C18H8N4Te2 (C2/m) by DFT (r2SCAN) → density of states within about 0.4 eV of the Fermi energy 0.128 states/eV per atom